DFT results

Crystal	Symmetry	System	Theory	Remark	Result
Cs2Li4BiSb	Pmm2	-	GGA-PBEsol	doubtful	static dielectric constant κ 12.1
AlB<sub>3</sub>N<sub>4</sub>	P-4m2	biaxially strained by +1.2% in the (001) plane	r²SCAN	-	length of lattice vector a 2.703 Å; lattice constant c 7.718 Å; density ρ 3.401 g/cc; nearest-neighbor distance averaged over all atoms 1.637 Å; shortest center-to-vertex distance in the Al coordination polyhedron 1.819 Å; distance from Al to its farthest first-shell neighbor 1.819 Å
YPt2Zn3	Imm2	-	GGA-PBEsol	-	lowest q = 0 optical phonon frequency ν<sub>opt</sub> (minus sign if imaginary) 52.79 cm-1; electron-phonon coupling strength λ 0.435; electron mean free path at 300 K 6.188 nm
Y<sub>2</sub>SiMoO<sub>8</sub>	I-4	in the unit cell of Y<sub>2</sub>GeMoO<sub>8</sub>	r²SCAN	-	lowest q = 0 optical phonon frequency ν<sub>opt</sub> (minus sign if imaginary) 96.23 cm-1